Calculated properties

A Zn atom (neighbours O at 2.01, 2.02, 2.03 and 2.07 Å; nearest metal Ga at 2.73 Å; 2.53 Å from the defect) at an O vacancy holding one H (charge 0; as H on metal; the missing O was bonded to 2 Ga and 1 Zn; nearest metals Ga at 1.7 Å, Ga at 1.9 Å, Zn at 2.6 Å, Ga at 3.0 Å and Ga at 3.2 Å) in amorphous InGaZnO_x (In/Ga/Zn molar ratio 1/2/1) was studied in r2SCAN meta-GGA (remark: a learned potential made the glass; it may ionize in a larger cell; this form is never the stable one in HSE06), where its s-like net spin within the atom's PAW radius equals 0.019 electrons, its p contribution to the atom's net spin in its projector augmented-wave (PAW) sphere equals 0.020 electrons and its nd↑ − nd↓ in the atom's PAW sphere equals 0.018 electrons.
Within HSE06 on r²SCAN geometries, an O atom (bonded to 1 In and 3 Zn at 1.95 to 2.27 Å) in In-Zn-O in the amorphous phase (In:Zn at. ratio 1:2) (defect-free, melt-quenched sample 3) (remark: such values missed their lab check; a learned potential made the glass) is found to have a ¹⁷O C_Q of -2.47 MHz.
Within LAK on r²SCAN geometries, an O atom (bonded to 2 In and 2 Ga; 3.66 Å from the defect) at interstitial H (charge +1; as a hydroxyl; nearest metals Ga at 2.5 Å, Ga at 2.7 Å, Ga at 2.7 Å, In at 2.7 Å and Ga at 3.3 Å) in In-Ga-O in the amorphous phase (In:Ga at. ratio 1:2) (remark: such values missed their lab check; a learned potential made the glass) is found to have a ¹⁷O C_Q of 4.26 MHz.
Within r²SCAN+rVV10, a shorted capacitor of tetragonal (P4mm) PbZr0.5Ti0.5O3 (001) between Pd(001) electrodes (16 cation planes thick, ending in (Zr,Ti)O2 below and PbO above, ordered alloy, fcc Pd strained to fit the film, single domain, polarized away from the top interface, planes counted from the interface that the polarization points away from) (remark: not checked against measurements; an interface reacted) is found to have a PDOS of cation plane 7 at the Fermi level of 5.3e-06 per eV per cation, a PDOS of cation plane 8 at the Fermi level of 2.1e-06 per eV per cation, a PDOS of cation plane 9 at the Fermi level of 3.8e-06 per eV per cation, a PDOS of cation plane 10 at the Fermi level of 1.3e-05 per eV per cation, a PDOS of cation plane 11 at the Fermi level of 3.6e-05 per eV per cation and a PDOS of cation plane 12 at the Fermi level of 0.00021 per eV per cation.